Computed values

single Co adatom on a single pseudomorphic layer of Mo on Ta(110)
functional: transition-state theory on r2SCAN+rVV10
remark: not checked against measurements; the added element's arrangement is assumed; the prefactor is assumed, and may be tenfold off
rate per path of exchange with a surface atom (25 °C): 0.0012 s⁻¹
rate per path of exchange with a surface atom (100 °C): 1.3 s⁻¹
rate per path of exchange with a surface atom (250 °C): 3800 s⁻¹
rate per path of exchange with a surface atom (400 °C): 320000 s⁻¹

single W adatom on Si-substituted Cu(100) (Si in 1/4 of the top layer)
functional: transition-state theory on PBEsol with r2SCAN+rVV10's prefactor
remark: not checked against measurements; the adatom is metastable, as it's lower once it enters or rearranges the surface; functionals disagree on its spin; the added element's arrangement is assumed; the prefactor is assumed, and may be tenfold off; only a scale, as the barrier is under 3 kT
rate per path of exchange with a surface atom (25 °C): 1.3e+12 s⁻¹
rate per path of exchange with a surface atom (100 °C): 1.6e+12 s⁻¹
rate per path of exchange with a surface atom (250 °C): 2.1e+12 s⁻¹
rate per path of exchange with a surface atom (400 °C): 2.5e+12 s⁻¹

a single W adatom on W(110) with Ga in a quarter of its top layer
functional: transition-state theory on r2SCAN+rVV10
remark: not checked against measurements; the added element's arrangement is assumed; the prefactor is assumed, and may be tenfold off
rate per path of exchange with a surface atom (25 °C): 1.3e-18 s⁻¹
rate per path of exchange with a surface atom (100 °C): 1.4e-12 s⁻¹
rate per path of exchange with a surface atom (250 °C): 1.1e-05 s⁻¹
rate per path of exchange with a surface atom (400 °C): 0.075 s⁻¹

single Mo adatom on the Mo_0.75Mg_0.25 surface alloy on Mo(110) (alloyed in the top layer only)
functional: transition-state theory on r2SCAN+rVV10
remark: not checked against measurements; the added element's arrangement is assumed; the prefactor is assumed, and may be tenfold off
rate per path of exchange with a surface atom (25 °C): 4.5e-20 s⁻¹
rate per path of exchange with a surface atom (100 °C): 1.5e-13 s⁻¹
rate per path of exchange with a surface atom (250 °C): 4.1e-06 s⁻¹
rate per path of exchange with a surface atom (400 °C): 0.054 s⁻¹

single Ir adatom on the Ir_0.75In_0.25 surface alloy on Ir(111) (alloyed in the top layer only)
functional: transition-state theory on RPBE with r2SCAN+rVV10's prefactor
remark: not checked against measurements; the added element's arrangement is assumed; the prefactor is assumed, and may be tenfold off
rate per path of exchange with a surface atom (25 °C): 1.9e-06 s⁻¹
rate per path of exchange with a surface atom (100 °C): 0.0073 s⁻¹
rate per path of exchange with a surface atom (250 °C): 87 s⁻¹
rate per path of exchange with a surface atom (400 °C): 16000 s⁻¹

single Mo adatom on Ga-substituted Co(0001) (Ga in 1/4 of the top layer)
functional: transition-state theory on RPBE
remark: not checked against measurements; the added element's arrangement is assumed; the prefactor is assumed, and may be tenfold off
rate per path of exchange with a surface atom (25 °C): 4e-09 s⁻¹
rate per path of exchange with a surface atom (100 °C): 7.4e-05 s⁻¹
rate per path of exchange with a surface atom (250 °C): 5.4 s⁻¹
rate per path of exchange with a surface atom (400 °C): 2700 s⁻¹